DFT results

Calculations on SrGe6N8 (Imm2) with HSE06 yield a computed direct band gap of 4.54 eV and a computed electronic band gap Eg with SOC included of 4.18 eV. Calculations on TlAgMgHgSe4 (I-4) with HSE06 yield a computed direct band gap of 0.62 eV and a computed electronic band gap Eg with SOC included of 0.53 eV. Calculations on monoclinic IrTaO₄ (P2₁/c) with HSE06 yield a computed direct band gap of 1.62 eV, a computed electronic band gap Eg with SOC included of 1.45 eV, a density of 10.71 g/cc and an energy relative to competing phases of 54 meV/atom. Calculations on Ba2CaTe3 (P-3m1) with HSE06 yield a computed direct band gap of 2.83 eV and a computed electronic band gap Eg with SOC included of 1.90 eV.